Calculated properties

1. one Au adatom on unsupported graphene with a divacancy whose 4 edge carbons are replaced in alternation by N and O: HSE06+rVV10 on r2SCAN+rVV10 geometries (remark: the same calculation in r2SCAN+rVV10 missed its lab check) binding strength at the deepest site, measured from the isolated atom (positive if bound) 0.61 eV, energy of the transition state for crossing the sheet, with the free atom as zero 0.27 eV, energy at the global minimum site vs. adatom on the pristine sheet -0.30 eV, energy relative to an adatom on the pristine sheet at the transition state for passing through 0.58 eV
2. polar orthorhombic (Pca21) HfO2 with La on 6.25% of the cation sites and Nb on 6.25% of the cation sites, stress-free, one quasi-random Hf28La2Nb2O64 cell, uniform polarization reversal with the polar and spacer layers swapping roles: r2SCAN+rVV10 (remark: this method missed its lab check; another path to the same state is lower; real films switch at far lower fields) intrinsic coercive field from max. dE/dP along the path, forward switching 12.1 MV/cm, backward intrinsic coercive field (maximum-slope estimate from the switching path) 13.2 MV/cm
3. gaseous AsOCl2, name: dichlorooxoarsenic: ωB97X-D3(BJ) internuclear separation R(As–O) 1.629 Å, distance between the central As atom and a coordinating Cl atom 2.150 Å, Cl–As–Cl interatomic angle 101 degrees, Cl–As–O interatomic angle 111 degrees
4. Si(100)-(2×1) with every dimer capped by one OH and one H, the OH groups aligned on one side of the row, Cl atom (bonded to Si of the surface) of reacted ClF3 (split into Cl (on Si) and 3 × F (on Si)), surface coverage 0.85 nm⁻²: r2SCAN on r2SCAN+rVV10 geometries (remark: other products may be lower) ground-state Bader charge of Cl -0.73 e, Bader charge on core-ionised Cl, counting the hole's positive charge 0.03 e, increase in the adsorbate's Bader electron population with the core hole (an overestimate of the charge transfer) 0.23
5. gas-phase ion-pair formation e⁻ + SnMe2(vinyl) → SnMe2⁺ + C2H3⁻ + e⁻: CCSD(T)//ωB97X-D3(BJ) (remark: not checked against measurements) thermodynamic threshold energy at 0 K 9.11 eV
6. the gas-phase reaction Ru(acac)2(CO)2 → Ru(acac)(CO)2 + acac, acac: acetylacetonate: PBE0-D3(BJ) (remark: not checked against measurements) heat of reaction, ΔH, at 298 K 295.5 kJ/mol, ΔS_reaction (T = 298 K, P = 1 bar) 227 J/(mol K)
7. alpha-Al2O3 (R-3c), Cr at the Al position (Cr_{Al}), charge 0, spin 3/2, about C3 symmetry, nucleus: Al with 6 O at 1.85 to 1.97 Å, 2.8 Å from the atom with the most spin, mean of 3 alike: PBEsol on HSE06 geometries (remark: the isotropic part lacks core polarization) a_iso(²⁷Al) 4.79 MHz, ²⁷Al anisotropic hyperfine constant b (A∥ = a + 2b) 0.91 MHz
8. clean Cu(111) surface versus an a-TiO2 surface with 4.1 OH groups per nm², initial uptake of bis(cyclopentadienyl)dimethylhafnium with no inhibitor, precursor partial pressure 10 Pa: transition-state theory on optB88-vdW//r2SCAN+rVV10 (no better than guessing on published processes) (remark: r2SCAN+rVV10 missed its lab check on sticking probabilities; first steps on ideal surfaces, not a film's selectivity; one patch of a glass that a learned potential made; the limits are for a further step that takes 1 s or no time; this approach missed its lab check on selectivity; uptake on Cu(111) may be too high) lower bound on the base-10 logarithm of the uptake rate on Cu(111) relative to TiO2 at 150 °C -11.8, lower bound on the base-10 logarithm of the uptake rate on Cu(111) relative to TiO2 at 250 °C -10.9, lower bound on the base-10 logarithm of the uptake rate on Cu(111) relative to TiO2 at 350 °C -10.1, upper bound of log_10(r_Cu(111)/r_TiO2), r = uptake rate, at 150 °C -6.1, upper bound of log_10(r_Cu(111)/r_TiO2), r = uptake rate, at 250 °C -6.1, upper bound of log_10(r_Cu(111)/r_TiO2), r = uptake rate, at 350 °C -6.0